Computed values

Q: What does B2GP-PLYP-D3(BJ)//ωB97X-D3(BJ) give for gaseous Ge(NH2)(dmamp) (name: amido(1-dimethylamino-2-methyl-2-propoxo)germanium) (remark: not checked against measurements; the ion is at best metastable)?
A: The anion vertical detachment energy (the anion is rearranged) is 0.56 eV.

Q: What does r2SCAN+rVV10 give for an F atom (bonded to 2 Al of the surface; F-surface Al 1.75 to 1.78 Å) of reacted F2 (split into 2 × F (on Al)) on amorphous Al2O3 with 7.2 F per nm² (coverage 0.90 per nm²) (remark: one small patch, and a learned potential made the glass; the surface is metastable, as it has a lower form; other products may be lower)?
A: The height above the adsorbate-free surface's top heavy atom is -2.3 Å.

Q: What does r2SCAN-D4/SMD//B3LYP-D4 give for the aqueous cleavage of the Si-O bond of Si(OSiH3)(OH)2-OH (a cluster model of SiO2) by H2PO4⁻ (3 further explicit waters, etchant at 1 mol/L, associative path) (remark: this method missed its lab check)?
A: The Gibbs energy barrier at 25 °C (largest rise from the reactants or any minimum reached first) is 45.4 kJ/mol and the log10 of the Eyring rate per bond in s⁻¹ (25 °C, 1 mol/L of etchant) is 4.8.

Q: What does rev-vdW-DF2 give for the band of the bend of SiH bonded to two N and O (the higher in wavenumber of 2 such; one mode per cell) at the reacting site after the step Hf-O-H* + SiH(NMe2)3 → Hf-O-SiH(NMe2)2* + HNMe2 (earlier: HfCl4 binds at O-H and loses Cl as HCl, then H2O replaces the grafted group's Cl with OH, releasing HCl (three times)) on α-cristobalite SiO2(101) with 4.9 single silanols per nm² (1.6 nm² cell) (remark: not checked against measurements; the product may have lower forms)?
A: The infrared intensity (per cell, field normal to the surface) is 20 km/mol.

Q: What does r2SCAN+rVV10//rev-vdW-DF2 give for the reaction Al(CH3)2Cl* → Al(CH3)Cl* + CH3* on Al-terminated RuAl(100) precovered with 1.9 chd per nm² (1.61 nm² cell, chd: 1,3-cyclohexadiene) (remark: the same calculation in rev-vdW-DF2 missed its lab check on clean surfaces' barriers; the clean surface's cell may differ in width)?
A: The energy of the transition state less that on the clean surface, both relative to the gas is -0.13 eV.

Q: What does r2SCAN-D4/SMD//B3LYP-D4 give for the aqueous cleavage of the Hf-O bond of Hf(OH)3-OHf(OH)3 (a cluster model of HfO2) by HF2⁻ (4 further explicit waters, etchant at 1 mol/L, a path on which the metal first binds the new group) (remark: this method missed its lab check; includes the metal's uptake of water; the metal may hold too few waters; forms with a further bridge, which can be much lower, were left out)?
A: The Gibbs energy of the reactant complex relative to the separated reactants (25 °C) is -115.7 kJ/mol, the Gibbs energy of the first transition state relative to the separated reactants (Hf-F forms, 25 °C) is -76.8 kJ/mol, the Gibbs energy of the first intermediate relative to the separated reactants (with the bond whole and a new group other than water on the metal, 25 °C) is -144.1 kJ/mol, the Gibbs energy of the second transition state relative to the separated reactants (Hf-F forms, 25 °C) is -108.1 kJ/mol, the Gibbs energy of the second intermediate relative to the separated reactants (with the bond whole and a new group other than water on the metal, 25 °C) is -174.6 kJ/mol and the Gibbs energy of the third transition state relative to the separated reactants (Hf-O breaks, 25 °C) is -124.7 kJ/mol.

Task: estimate the HISS result for an indium dopant on a hafnium site (InHf) in polar orthorhombic hafnium(IV) oxide in Pca2₁ (net spin 0 μB at charge -1 and 1 μB at charge -2) (remark: one charge is never the lowest (negative U); such values missed their lab check).
Answer: relaxation energy (charge -1, from the geometry of charge -2) 1.44 eV, Huang Rhys factor (charge -1, from the geometry of charge -2) 29, effective phonon energy (charge -1, along the -1/-2 configuration coordinate) 45 meV, effective phonon energy (charge -2, along the -1/-2 configuration coordinate) 34 meV and emission width at 0 K (hole capture at charge -2) 0.63 eV

Task: estimate the HSE06 result for interstitial N near the interface of amorphous SiO2 on amorphous InGaZnO4 (1.8 Å into the amorphous InGaZnO4 from interface 2, bonded to 1 Ga + 2 O at charge +3, bonded to 1 In + 1 O + 1 Si + 1 Zn at charge -1) (remark: one site in one model; the glass itself may hold the carrier; not converged with the cell's size; this method missed its lab check).
Answer: transition level above valence band of amorphous InGaZnO4 (+2/+1) 1.68 eV, transition level below conduction band of amorphous InGaZnO4 (+2/+1) 0.94 eV, transition level above valence band of amorphous SiO2 (+2/+1) 2.85 eV and transition level below conduction band of amorphous SiO2 (+2/+1) 4.62 eV

Q: What does PBEsol give for diffusion of the pair of substitutional S and a vacancy on Al sites along the Σ5 (310)[001] symmetric tilt grain boundary in CsCl-type NiAl (remark: not checked against measurements; the defect's lowest form includes an antisite, and might come apart)?
A: The segregation energy from the same defect in bulk NiAl (negative if bound) is -1.59 eV.

Task: estimate the RPBE//rev-vdW-DF2 result for the reaction Ru(CH3)Cp(CO)2* → Ru(CH3)(CO)2* + (Cp)* on Ru(0001) precovered with 10.1 O per nm² (1.59 nm² cell) (remark: DFT didn't follow the whole path; the clean surface's value is doubtful; it binds differently on the clean surface).
Answer: energy of the transition state less that on the clean surface, both relative to the gas 2.48 eV

Task: estimate the PBEsol result for randomly distributed substitutional Ni on Co sites in cubic cobalt disilicide (CoSi₂) in Fm-3m (25.1 per 100 lattice sites, or 75% of the Co sites).
Answer: root-mean-square displacement of the atoms from their lattice sites 0.02 Å and largest principal strain against the perfect crystal at equal volume (in any cell, uncertain by up to 2 points) 0.3 %

Task: estimate the LC-ωPBE-D3(BJ)/SMD//B3LYP-D4 result for the aqueous cleavage of the Ge-Ge bond of GeH2-Ge on an edge of a ten-atom cage cut from germanium and capped with H, as on a (100) face (a cluster model of germanium) by HF2⁻ (3 further explicit waters, etchant at 1 mol/L, direct path with no adduct) (remark: this method missed its lab check).
Answer: Gibbs energy of the reactant complex relative to the separated reactants (25 °C) 23.7 kJ/mol, Gibbs energy of the intermediate relative to the separated reactants (with the bond broken and a new group on the center, 25 °C) 156.6 kJ/mol, Gibbs energy of the second transition state relative to the separated reactants (H transfer, 25 °C) 152.0 kJ/mol and Gibbs energy of the product complex relative to the separated reactants (25 °C) 48.3 kJ/mol

Q: What does r2SCAN+rVV10 give for the Si₂H₆/GaAs(110) adsorption system with a bare substrate (coverage 0.74 per nm², intact)?
A: The deformation energy of the surface is 0.03 eV, the deformation energy of the adsorbate is 0.07 eV, the interaction energy of the deformed adsorbate and surface is -0.72 eV and the nonlocal dispersion term of the adsorption energy is -0.29 eV.

Q: What does LAK on r2SCAN geometries give for an In atom (bonded to 6 O; 3.83 Å from the defect) at interstitial H (charge -1; as a hydroxyl; nearest metals Ga at 2.3 Å, Ga at 2.3 Å, Ga at 2.7 Å, In at 2.8 Å and In at 2.9 Å) in In-Ga-Zn oxide (amorphous, 2:3:1 metal atomic ratio) (remark: such values missed their lab check, which had only other elements; a learned potential made the glass; metals trap two of the electrons, and in HSE06 such forms are almost never as stable as charge +1)?
A: The quadrupole coupling C_Q of ¹¹⁵In is -241 MHz.

Q: What does r2SCAN give for near-interface V_Si in a SiO₂/Si₀.₅Ge₀.₅(001) stack (Si₀.₅Ge₀.₅ strained to Si) (4.9 Å into the Si0.5Ge0.5 from interface 1, at a site bonded to 2 Ge + 2 Si, Fermi level at the VBM of Si0.5Ge0.5, against Si) (remark: one site in one model; a nearby site is lower; a lower state of another sort isn't counted; a broken-symmetry spin state; not checked against measurements)?
A: The formation energy (charge 0) is 3.19 eV.

Q: What does PBEsol ΔSCF on r2SCAN+rVV10 geometries give for a surface Zn atom (bonded to 2 O and F, and to F of the adsorbate; 2.6 Å below the adsorbate-free surface's top heavy atom) beside reacted MoF6 (split into F5MoO (with O from the slab, on Zn) and F (on Zn)) on fluorinated wurtzite ZnO(10-10) (F coverage 11.9 nm⁻²) (coverage 0.75 per nm²) (remark: its lab check passed, but had no case like this; the surface is metastable, as it has a lower form; other products may be lower)?
A: The core-level Zn 2p3/2 binding-energy shift (relative to the substrate's own line) is 0.53 eV.

Q: What does r2SCAN give for the chlorine–hydrogen complex (Cl_O–Hᵢ) in cuprite red copper oxide (charge -2, atom: O with 5 Cu at 1.86 to 2.34 Å, part of the defect)?
A: The Bader charge of O (ground state) is -1.12 e and the change in the Bader charge of O (from the perfect crystal) is -0.02 e.

Task: estimate the PBEsol on HSE06 geometries result for Ga on Si's site next to Mg on Si's site in 4H-SiC in P63mc (4H polytype, charge -1, spin 1, on the hexagonal site of Si and the quasi-cubic site of Si, about C1 symmetry, nucleus: C with 2 Si at 1.81 to 1.82 Å, 1 Ga at 1.98 Å and 1 Mg at 2.11 Å, with the most spin) (remark: the ground state is unsure).
Answer: isotropic ¹³C hyperfine coupling a 15.3 MHz, axial ¹³C hyperfine coupling b (A∥ = a + 2b) 19.9 MHz and net spin on the atom (in its Voronoi cell) 0.448 electrons

Task: estimate the r2SCAN result for monolayer In₂O₃ in the α-In₂Se₃ structure (uniform polarization reversal at fixed lattice) (remark: not checked against measurements).
Answer: switching barrier 0.44 meV per 5-atom cell

Task: estimate the PBEsol on HSE06 geometries result for the lanthanum–yttrium complex (LaZr–YZr) in monoclinic zirconium(IV) oxide (charge -1, spin 1/2, about C1 symmetry, nucleus: Y with 7 O at 2.16 to 2.48 Å, part of the defect, 2.17 Å from the atom with the most spin) (remark: this charge is never the stable one).
Answer: net spin on the atom (in its Voronoi cell) -0.005 electrons

Task: estimate the r2SCAN result for an H atom (neighbours In at 1.87 Å (which has 4 O), In at 2.00 Å (4 O); nearest O at 2.88 and 2.88 Å) at an O vacancy holding one H (charge +1; as H on metal; the missing O was bonded to 3 In and 1 Zn; nearest metals In at 2.2 Å, In at 2.3 Å, Zn at 2.7 Å, In at 2.7 Å and Zn at 3.6 Å) in In-Ga-Zn oxide (amorphous, 10:1:1 metal atomic ratio) (remark: such values missed their lab check, which had only other elements; a learned potential made the glass).
Answer: quadrupole coupling C_Q of ²H 0.058 MHz and field-gradient asymmetry η 0.16

Task: estimate the r2SCAN+rVV10 result for a loss peak (mostly the C-H stretch of CH3 bonded to N; the higher in wavenumber of 2 such) in the infrared difference spectrum (after less before, reacting groups only, field normal to the surface, 20 cm-1 line width) of the step NMe2* + H* → HNMe2 (earlier: HNMe2 dissociates at a bond to H) on clean Mo(110) (1.1 nm² cell) (remark: not checked against measurements; the product may have lower forms).
Answer: infrared intensity lost (per cell, as that of one line of the same height) 66 km/mol

Q: What does a mean-field microkinetic model on optB88-vdW//rev-vdW-DF2 (worse than guessing on published processes) give for thermal ALD of Ir on Ir(100) using CpIr(1,3-butadiene) and O₂ (doses: 10 Pa for 2 s then 100 Pa for 10 s, with 5 s purges) (remark: this model missed its lab check; depends on steps whose barriers are unknown; the model has no sink for the precursor's carbon, so any that stays limits growth)?
A: The lowest temperature of the ALD window (scanned from 50 to 400 °C) is 100 °C.

Task: estimate the r2SCAN+rVV10 result for the reaction Fe(CH3COO)* + CH3COOH(g) → Fe(CH3COO)2* + 0.5 H2(g) at the added Fe atom (originally bonded to 4 Fe) on Fe(110) surface with an adatom (1.44 nm² cell) (remark: not checked against measurements; a state may be metastable).
Answer: reaction energy of the ligand's uptake -2.11 eV

Task: estimate the HSE06 ΔSCF on r2SCAN+rVV10 geometries result for an O atom (bonded to Ru; one of 2 alike) of intact adsorbed RuO4 on chlorine-passivated Si₀.₅Ge₀.₅(100)-2×1 surface (one Cl on each dimer atom) (coverage 0.82 per nm²) (remark: its lab check passed, but had no case like this; one random arrangement of the alloy; at best metastable, as a reacted form is lower; a bond of the surface opens; less sure, as electrons probably drifted into a level that the hole pulls down).
Answer: core-level O 1s binding energy (from the vacuum level of the adsorbate-free surface, calibrated to one measured line) 536.16 eV

Q: What does r2SCAN-D4/SMD//B3LYP-D4 give for the aqueous YF₂(H₂O)-OY(OH)₂(H₂O) + HCl reaction (Y–O cleavage, Y₂O₃ cluster model) (3 further explicit waters, etchant at 1 mol/L, its parts already together, an alternative to the lowest path found, a path on which the metal first binds the new group) (remark: this method missed its lab check; the metal has fewer neighbors than in many solids, so may react far more easily than its film; the metal may hold too few waters; ωB97M-V's barriers on metals are below measured ones; forms with a further bridge, which can be much lower, were left out)?
A: The Gibbs energy barrier at 25 °C (largest rise from the reactants or any minimum reached first) is 41.0 kJ/mol.

Task: estimate the ωB97M-V//ωB97X-D3(BJ) result for an intermediate of the gas-phase ligand exchange Co(Me-amd)2 + AlH3 → CoH(Me-amd) + AlH2(Me-amd) (quartet, with both the old and the new bonds; Me-amd: N,N'-dimethylacetamidinate) (remark: not checked against measurements).
Answer: enthalpy at 298 K relative to the separated reactants -214.3 kJ/mol

Q: What does rev-vdW-DF2 give for the band of the Ge-O stretch of O bonded to Ge and Mo (one mode per cell) at the reacting site after the step MoO2Cl2 → MoO2Cl* + Cl* on clean Ge(100)-p(2×2) with buckled dimers (1.3 nm² cell) (remark: the product may have lower forms)?
A: The mean length of the stretching bonds is 1.927 Å.

Q: What does PBEsol ΔSCF on r2SCAN+rVV10 geometries give for an Al atom (in AlCl; bonded to Cl, and to 3 N of the surface) of reacted AlCl3 (split into AlCl (on N) and 2 × Cl (on Si)) on bare β-Si3N4(10-10) (coverage 0.76 per nm²) (remark: its lab check passed, but had no case like this; its calibration, in a metal, may not carry over; other products may be lower)?
A: The core-level Al 2p3/2 binding energy (from the vacuum level of the adsorbate-free surface, calibrated to one measured line) is 80.06 eV.

Task: estimate the r2SCAN result for W-site Be in amorphous W₅₀Si₂₀N₃₀ (mean over sites) (remark: not checked against measurements; a learned potential made the glass; sites were chosen for an easy hop of the host's atom).
Answer: barrier to hop into a neighbouring W vacancy 0.70 eV

Task: estimate the HSE06 ΔSCF on r2SCAN geometries result for Li on Al's site next to S on N's site in wurtzite AlN in P63mc (charge -1, atom: Li with 3 N at 1.96 to 1.98 Å and 1 S at 2.18 Å, part of the defect) (remark: such values missed their lab check, which had only other elements).
Answer: core-level Li 1s binding-energy shift (relative to Li on Al's site at charge -2) 0.49 eV

Task: estimate the r2SCAN+rVV10 result for the reaction Si-H* + B(OEt)3 → Si-B(OEt)2* + EtOH (ligand exchange on a hydrogen-ended surface) on Si(100)-(2×1):H (one H per dimer atom) (1.18 nm² cell).
Answer: zero-point correction to the activation barrier (from the adsorbed state) 0.01 eV, zero-point correction to the transition-state energy (relative to the separated reactants) 0.00 eV, zero-point correction to the adsorption energy before reaction 0.00 eV and zero-point correction to the reaction energy (from the separated reactants to the separated products) 0.04 eV